Computed values

Crystal & Symmetry & Theory & N(EF) [per eV per atom] \\
\hline
orthorhombic Mg2Au8Al & Immm & r2SCAN & 0.27 \\
triclinic Ag6Al5 & P1 & r2SCAN & 0.30 \\
orthorhombic Fe3Co2Ir & Cmmm & r2SCAN & 0.56 \\
tetragonal Sc4Co & I4_1/amd & r2SCAN & 1.02 \\